When Tl3TaSe4 (I-43m) is calculated with HSE06 with spin-orbit coupling, the Eg,dir − Eg (HSE06+SOC) is 0.11 eV and the HSE06 band gap reduction due to spin-orbit coupling is 0.43 eV.
We ran HSE06 with spin-orbit coupling on SrBeBiH (P3m1) and found that its Eg,dir − Eg (HSE06+SOC) is 0.61 eV and its HSE06 band gap reduction due to spin-orbit coupling is 0.56 eV.
We ran HSE06 with spin-orbit coupling on Rb2AuP (Cmcm) and found that its Eg,dir − Eg (HSE06+SOC) is 0.00 eV and its HSE06 band gap reduction due to spin-orbit coupling is 0.07 eV.
When GaGeSe (P6_3mc) is calculated with HSE06 with spin-orbit coupling, the Eg,dir − Eg (HSE06+SOC) is 0.00 eV and the HSE06 band gap reduction due to spin-orbit coupling is 0.04 eV.